{"compound": "single Bi atom on freestanding 1H-NbS2 monolayer with one S vacancy in the top S layer", "method": "RPBE on rev-vdW-DF2 geometries", "remark": "not checked against measurements; from below, a trap on the path costs more to leave", "barrier to pass through the sheet from where it lands (from above) [eV]": 4.54, "barrier to pass through the sheet from where it lands (from below) [eV]": 3.80}
{"compound": "O-deficient site (V_O) with 2 H added, close to the a-HfO2/a-InGaZnO4 interface", "system": "6.3 Å into the a-InGaZnO4 from interface 1", "method": "HSE06", "remark": "one site in one model; includes a wider rearrangement of the stack; the passivant doesn't stay bonded at the defect; not checked against measurements", "binding energy (positive if bound) relative to 2 separate atoms of interstitial H 5.8 Å into the amorphous InGaZnO4 (Fermi level at the CBM of amorphous InGaZnO4) [eV]": -0.91}
{"compound": "reaction dmbd* → CH3C(CH2)C(CH2)CH2* + H* on Ru(10-15)", "system": "dmbd: 2,3-dimethylbutadiene", "method": "r2SCAN+rVV10//rev-vdW-DF2", "remark": "the same calculation in rev-vdW-DF2 missed its lab check", "activation barrier from the adsorbed reactant [eV]": 0.54, "energy of the transition state relative to the gas-phase reactant [eV]": -3.05}
{"compound": "GaAs", "space_group": "#216", "system": "uniaxial strain ε_zz, z ⊥ (100), ε_xx = ε_yy = ε_xy = 0", "method": "r2SCAN", "true tensile stress (at 36% tensile strain) [GPa]": 20.3, "true tensile stress (at 39% tensile strain) [GPa]": 20.0, "true tensile stress (at 42% tensile strain) [GPa]": 19.5}
{"compound": "Si3N4 on Si(001)", "system": "Si atom (bonded to 1 O at 1.64 Å, 2 N at 1.71 to 1.76 Å and 1 Si at 2.40 Å; bonded to the added O; 0.5 Å into the amorphous Si3N4 from the interface) at an N dangling bond (backed by two Si) with O in place of the N (charge 0; 0.6 Å into the amorphous Si3N4 from the interface) in a stack", "method": "r2SCAN ΔSCF on HSE06 geometries", "remark": "atoms' shifts narrowly missed their lab check; one small model of the interface; the frozen core made Si's shifts 12% too large in test molecules; includes this model's interface dipole", "core-level Si 2p binding-energy shift (relative to the mean line inside the Si without the defect) [eV]": 1.92}
{"compound": "monoclinic HfO2", "system": "point defect W_Hf, +2 charge state, 1 × 10²⁰ defects per cm³, excluding phonon scattering by free carriers", "method": "PBEsol (partly with r2SCAN force constants) + T-matrix and Boltzmann transport", "remark": "the same calculation in r2SCAN missed its lab check on dopants that give free carriers; the defect's scattering is probably a little low; the change in the bonds probably reaches beyond the atoms calculated; the host's anharmonic force constants fit less well than usual", "mean phonon-defect scattering rate (1.5 THz) [ns⁻¹]": 0.87, "mean phonon-defect scattering rate (2 THz) [ns⁻¹]": 3.4, "mean phonon-defect scattering rate (3 THz) [ns⁻¹]": 21, "mean phonon-defect scattering rate (4 THz) [ns⁻¹]": 36, "mean phonon-defect scattering rate (6 THz) [ns⁻¹]": 52, "mean phonon-defect scattering rate (8 THz) [ns⁻¹]": 73}
{"compound": "perovskite-phase BaTiO3 with 1 yttrium and 1 niobium co-substituted for titanium in every 8 formula units", "system": "lowest-energy configuration found, relaxed to zero stress, space group Cm", "method": "HSE06 on r2SCAN+rVV10 geometries", "remark": "not checked against measurements", "computed band gap [eV]": 3.66}
{"compound": "an O vacancy in amorphous InGaZnO4 of low density (4.75 g/cm³)", "system": "168-atom sample no. 7", "method": "r2SCAN + transition-state theory", "remark": "a learned potential made the glass; not checked against measurements", "log10 of the defect's diffusivity in cm²/s (charge +2, at 100 °C)": -22.3, "log10 of the defect's diffusivity in cm²/s (charge +2, at 200 °C)": -18.1, "log10 of the defect's diffusivity in cm²/s (charge +2, at 300 °C)": -15.5, "log10 of the defect's diffusivity in cm²/s (charge +2, at 400 °C)": -13.7}
{"compound": "dehydrated amorphous SiO2 surface exposing strained silicon atoms and bearing 1.4 free OH groups per square nanometer", "system": "S atom (bonded to H and C, and to Si of the surface) of intact adsorbed PhSH, coverage 0.69 × 10¹⁴ cm⁻²", "method": "HSE06 ΔSCF on r2SCAN+rVV10 geometries", "remark": "its lab check passed, but had no case like this; one small patch, and a learned potential made the glass; the surface is metastable, as it has a lower form", "core-level S 2p3/2 binding energy (from the vacuum level of the adsorbate-free surface, calibrated to one measured line) [eV]": 170.96}
{"compound": "the gas-phase ion-pair formation e⁻ + AlMe2Et → AlMe2⁺ + C2H5⁻ + e⁻", "method": "ωB97M-V//ωB97X-D3(BJ)", "remark": "not checked against measurements", "thermochemical threshold energy at 0 K [eV]": 9.60}
{"compound": "anatase (TiO2)", "system": "H_i-H_i complex, charge +2, atom: O with 1 H at 0.98 Å and 3 Ti at 2.09 to 2.20 Å, 1.0 Å from the defect", "method": "PBEsol ΔSCF on r2SCAN geometries", "remark": "such values missed their lab check", "core-level O 1s binding-energy shift (relative to the perfect crystal) [eV]": 1.73}
{"compound": "the reaction Al(CH3CH(CH2)CH3)3Cl* + Ti(N(CH3)2)2Cl* → Ti(CH3CH(CH2)CH3)(N(CH3)2)2Cl* + Al(CH3CH(CH2)CH3)2Cl* on Al-terminated Al3Ti(110)", "method": "rev-vdW-DF2", "remark": "this method missed its lab check; only an estimate, as no saddle converged", "activation barrier from the separately adsorbed reactants [eV]": 1.54}